Computed values

rev-vdW-DF2 predicts that Nb on W's site beside a vacancy of Se in free-standing monolayer 2H-WSe2 (remark: a carrier spreads over the cell; not checked against measurements) has a formation energy when neutral (from bcc Nb, bcc W and solid Se) of 1.84 eV.